Ti3MgC (Pm-3m) by r²SCAN => density ρ 3.892 g/cm^3, ⟨d_NN⟩ 2.301 angstrom, lattice parameter along the a axis 4.250 angstrom, mean distance d_avg of the 12 nearest atoms from the Mg site 3.005 angstrom
VFe3 (Pm-3m) by r²SCAN (remark: doubtful) => density ρ 7.571 g/cm^3, ⟨d_NN⟩ 2.568 angstrom, lattice parameter along the a axis 3.632 angstrom, mean distance d_avg of the 12 nearest atoms from the Fe site 2.568 angstrom